Computed values

Formula	Symmetry	Functional	Remark	Alloy formation enthalpy from the P42/mnm parent compounds NiTa$_2$O$_6$ and NiTa$_2$S$_6$ [meV/atom]
Ni$_2$Ta$_4$S$_{11}$O	No. 8	r2SCAN	doubtful: the cell and its end members may not have kept one structure	33.92